Calculated properties

Task: estimate the GGA-PBEsol result for the cesium silver gold selenide Cs6AgAuSe2 [P-6m2].
Answer: V/N 54.1 Å³/atom

Task: estimate the r²SCAN result for Cu3AsSeS3 [Ama2].
Answer: mass density 4.840 g/cm^3, mean distance to the closest neighbouring atom 2.278 Å, cell length a 7.506 Å, cell length b 7.580 Å and unit-cell edge length c 10.63 Å

Q: What does HSE give for Mg2SiS4 [P-3m1] (-1% uniaxial strain along [11-20])?
A: The calculated bandgap energy is 3.37 eV.

Q: What does SevenNet-0 (machine-learned potential) give for C15 ZrFe2 [Fd-3m] (-1% biaxial strain in the (001) plane)?
A: The energy relative to the unstrained structure is 1.825 meV atom⁻¹ and the average in-plane normal stress (+ tensile, − compressive) is -2.027 GPa.

Task: estimate the AM05 result for Au2GeSe3 [Imm2].
Answer: ΔH_f 0.08 eV per atom

Task: estimate the HSE06+D3 result for AsFO [Cc] (at p = 2 GPa).
Answer: calculated minimum direct band gap 5.478 eV

Task: estimate the GGA-PBEsol result for the Pt-Ni-Ag-Co compound Pt2NiAgCo8 [P2/m].
Answer: N(E) within ~0.4 eV of E_F 1.086 states/eV per atom, spin polarization near the Fermi level -64.09 % and maximum atom-resolved spin moment 1.768 μ_B

Q: What does PET-MAD-S 1.6 (machine-learned potential) give for the Ti-Zn-Rh compound Ti4ZnRh [P4/nmm] (at p = 8 GPa)?
A: The V/N is 14.8 Å³/atom.

Task: estimate the PET-OMat-S (machine-learned potential) result for the titanium chromium germanide TiCr6Ge6 [P6/mmm].
Answer: bulk modulus B 163 GPa

Task: estimate the r²SCAN result for In2GeTe4 [I-4m2].
Answer: cell length a 6.041 Å, unit-cell edge length c 11.75 Å, mass density 6.295 g/cm^3 and mean distance to the closest neighbouring atom 2.924 Å

Q: What does HSE give for ordered YP0.2As0.8 [Immm] (under biaxial strain of +2.4% in the (001) plane)?
A: The calculated bandgap energy is 0.00 eV.

Q: What does r²SCAN give for Al2As3In4Sb3 [P-4m2] (lattice fixed to that of In4Ga2Sb3As3)?
A: The C33 is 80.10 GPa, the C44 is 36.30 GPa, the Hill-averaged Poisson ratio is 0.277, the polycrystalline longitudinal sound velocity is 4.244 km/s, the transverse acoustic velocity v_T in polycrystalline form is 2.358 km/s and the Debye characteristic temperature from elastic data is 252.3 K.

Q: What does SCAN0 give for BaGeO6Os [P312] (+3.6% shear, axes [1-100] and [11-20]) (remark: doubtful)?
A: The calculated bandgap energy is 2.61 eV.

Q: What does GFN1-xTB (tight binding) give for fluorite-type CoSi2 [Fm-3m]?
A: The polycrystalline longitudinal sound velocity is 7.066 km/s, the transverse acoustic velocity v_T in polycrystalline form is 3.088 km/s and the Debye characteristic temperature from elastic data is 434.1 K.
Measurements on it find a Debye temperature of 510 K.

Task: estimate the GGA-PBEsol result for the potassium palladium magnesium chloride K2PdMg2Cl8 [C2/m].
Answer: calculated minimum direct band gap 1.905 eV

Q: What does N12 give for Hf5N3Si2 [R-3m] (lattice fixed to that of Hf5Al2N3)?
A: The N(E) within ~0.2 eV of E_F is 0.312 states/eV per atom.

Task: estimate the r2SCAN+D3(BJ) result for AgC4N3 [Ima2] (under biaxial strain of +1.6% in the (010) plane) (remark: doubtful).
Answer: electron effective mass m* 3.57 m0

Q: What does r2SCAN+rVV10 give for Ge6Se8Sn [R-3]?
A: The V/N is 25.9 Å³/atom.

Q: What does rSCAN give for the strontium iron aluminum selenide SrFeAlSe4 [P4/nbm] (at p = 3 GPa)?
A: The V/N is 25.0 Å³/atom.

Q: What does MACE-MPA-0 (machine-learned potential) give for CoCu3Al4 [P4/mmm]?
A: The V/N is 12.7 Å³/atom.

Task: estimate the MACE-MPA-0 (machine-learned potential) result for Sc3CoPt2 [P4/mmm].
Answer: C44 56.86 GPa, Hill-averaged Poisson ratio 0.340, polycrystalline longitudinal sound velocity 4.528 km/s, transverse acoustic velocity v_T in polycrystalline form 2.231 km/s and Debye characteristic temperature from elastic data 290.2 K

Task: estimate the PBEsol+DMFT result for La4PdPt3Si4 [P1] (Cm order).
Answer: largest long-lived d-shell local moment in the paramagnetic state 0.000 μ_B, maximum instantaneous local moment of a d shell 0.739 μ_B and quasiparticle mass enhancement 1.001

Task: estimate the EAM (force field) result for the Co-Pt-Pd compound Co2PtPd [Pmmm].
Answer: bulk modulus B 222 GPa

Task: estimate the r²SCAN result for K4Zn4As2BiSb [I4mm].
Answer: ΔH_f -0.46 eV per atom